Simulation summary

Within PET-OMAD-S+D3(BJ) (machine-learned potential), Zn$_{5}$S$_{4}$Te (No. 160) (remark: without LO-TO splitting) is found to have a highest zone-center phonon of 350 cm⁻¹.